According to PBEsol, tetragonal RbK2ReO4 (I-4) (external pressure of 5 GPa) has a mean atomic volume of 17 A^3/atom.